formula & space group & method & remark & result \\
\hline
Na3Bi2B3O9 & P2_1/c & r2SCANh & without LO-TO splitting & highest optical phonon frequency at Γ 1389 cm⁻¹ \\
CuPt-ordered In0.5Ga0.5P(10-11) slab & - & r2SCAN+rVV10 & may be polar & surface energy per unit area 1.07 J/m^2 \\
SnTi2PbO6 & Amm2 & r2SCAN meta-GGA & - & shear modulus of elasticity 44 GPa; tensile modulus 111 GPa \\
CaV2O6 & Pbcn & AMSET without the carriers' screening of phonons (r2SCAN's bands fitted to HSE06's, with spin-orbit coupling) & - & fraction of electron scattering due to polar phonons in the pure crystal at 900 K 98 %; n-type power factor anisotropy at 900 K (AMSET, best-axis peak over worst-axis value at the same doping) 14.5; maximum n-type power factor along the best axis at 900 K (AMSET) 3.5 μW/(cm K²); electron conductivity σ_n at 900 K (10¹⁹ electrons/cm³, AMSET) 0.00 S/cm; AMSET carrier mobility at an n-type doping level of 10¹⁹ cm⁻³ and T = 900 K 0.0 cm²/Vs \\
Sn2BeMgAs4(102) slab & I-4 & r2SCAN+rVV10 & - & surface energy per unit area 0.86 J/m^2 \\
ordered Ga0.125Al0.875N & Cm & HSE06 hybrid DFT & - & computed energy gap 5.23 eV \\
CdAgZr2 & P4mm & r2SCAN meta-GGA & - & E_form -0.10 eV per atom \\
CuBa2O2I(001) slab & P2_1/m & r2SCAN meta-GGA & - & ionization potential 3.94 eV \\
Hf4Ba5S13 & I4/mmm & r2SCAN+rVV10 & - & theoretical density 5.39 g/cm^3; E_hull (compound itself excluded from the hull) 14 meV per atom; cohesive energy per atom 5.72 eV per atom \\
Al5Mn3 & I4/mmm & r2SCAN meta-GGA & - & ratio of the second-largest to the largest principal plasma energy 1; α_sol (flat surface) 42 %; visible light transmittance of a film 200 nm thick 0.00 %; −Re(ε)/Im(ε) at a wavelength of 555 nm 0.04; optical reflectance for 555 nm light 57 %; 555 nm reflectivity contrast between light polarizations 15 points \\
Sn2La2O7 pyrochlore & - & an independent-particle absorption spectrum (r2SCAN, shifted to HSE06's gap) & - & computed absorption onset offset E_onset − E_g 0.49 eV; Δn at 589 nm 0.000; refractive index at 589 nm 2.02 \\
ordered PtSe0.25S0.75 & P-4m2 & r2SCAN+rVV10 & - & shear modulus of elasticity 31 GPa; tensile modulus 86 GPa \\